First-principles data

At the r2SCAN+rVV10 level, Ti-alloyed polar Pca2₁ Hf0.75Zr0.25O2 with Ti on 6.25% of cation sites (stress-free, one quasi-random Hf23Zr7Ti2O64 cell) shows a mean Born effective charge on Ti atoms of 5.21 e, a mean Born effective charge on Hf atoms of 5.25 e, a mean Born effective charge on Zr atoms of 5.33 e and a mean Born effective charge on O atoms of -2.63 e.

According to r2SCAN+rVV10, monoclinic (P21/c) Hf0.5Zr0.5O2 with Ti on 12.5% of the cation sites (clamped to the polar phase's (111) plane at -2% biaxial strain, in its own lowest orientation, one quasi-random Hf14Zr14Ti4O64 cell) (remark: the monoclinic phase is strongly distorted) has a mean Born effective charge on Ti atoms of 5.34 e, a mean Born effective charge on Hf atoms of 5.25 e, a mean Born effective charge on Zr atoms of 5.34 e and a mean Born effective charge on O atoms of -2.65 e.